First-principles data

With r2SCAN+rVV10, we obtain for InPu$_2$Br$_6$ (P-31m) a m$_e$* (∥ ab) of 29 mₑ.

Calculations on Ca$_2$CoH$_5$ (I4mm) with DFT (r2SCAN) yield a m$_e$* (∥ ab) of 1.2 mₑ and an effective electron mass in the c direction of 0.66 mₑ.

With r2SCAN+rVV10, we obtain for Cs$_2$Yb$_2$BiAs (P4mm) a m$_e$* (∥ ab) of 0.33 mₑ and an effective electron mass in the c direction of 0.80 mₑ.

With DFT (r2SCAN), we obtain for CuPuSnS3 (P21/m) an electron mass 14° off the [101] direction of 1.6 mₑ, an electron mass 15° off the [10−1] direction of 5.8 mₑ and an effective mass of electrons along the crystallographic b axis of 7.7 mₑ.

With DFT (r2SCAN), we obtain for NaPdF$_4$ (P2$_1$/c) an electron effective mass at 2° from the c axis of 1.3 mₑ, an effective mass of electrons along the crystallographic b axis of 2.0 mₑ and an electron eff. mass (2° off the (100) normal) of 11 mₑ.

Calculations on Tl2ZnBr3Cl (P21/m) with r2SCAN+rVV10 yield an electron effective mass at 11° from the c axis of 0.49 mₑ, an effective mass of electrons along the crystallographic b axis of 0.54 mₑ and an electron eff. mass (11° off the (100) normal) of 0.90 mₑ.

With r2SCAN+rVV10, we obtain for AgScSnSe$_3$ (Pnma) an electron effective mass along a of 0.95 mₑ, an effective mass of electrons along the crystallographic b axis of 0.97 mₑ and an effective electron mass in the c direction of 1.7 mₑ.

Calculations on Tl$_2$GeCl$_4$ (I4/mmm) with r2SCAN+rVV10 yield a m$_e$* (∥ ab) of 0.21 mₑ and an effective electron mass in the c direction of 24 mₑ.

Calculations on C$_{18}$H$_{10}$F$_4$ (P-1) with r2SCAN+rVV10 yield an electron mass 5° off the a-axis of 1.9 mₑ, an effective mass of electrons (7° from the normal to the a–c plane) of 4.9 mₑ and an electron effective mass in a direction tilted 2 degrees from the perpendicular to the ab plane of 46 mₑ.

Calculations on Zr$_2$Se$_3$S (Pmn2$_1$) with r2SCAN+rVV10 yield an effective mass of electrons along the crystallographic b axis of 0.43 mₑ and an electron effective mass along a of 0.72 mₑ.

With DFT (r2SCAN), we obtain for NaScAs$_2$O$_7$ (C2) an electron mass 4° off the [10−1] direction of 0.46 mₑ, an electron mass 17° off the [101] direction of 0.58 mₑ and an effective mass of electrons along the crystallographic b axis of 0.75 mₑ.

Calculations on Zr2ON2 (P1) with DFT (r2SCAN) yield an electron mass 18° off the [1−1−1] direction of 0.61 mₑ, an electron mass 26° off the [101] direction of 0.71 mₑ and an electron mass 13° off the [11−1] direction of 0.72 mₑ.